DFT results

Compound & Functional & Remark & ΔE_diss(0 K) [eV] \\
\hline
gas-phase dissociation GeCl(NMe2)⁻ → GeCl⁻ + NMe2 & ωB97M-V//ωB97X-D3(BJ) & not checked against measurements & 2.60 \\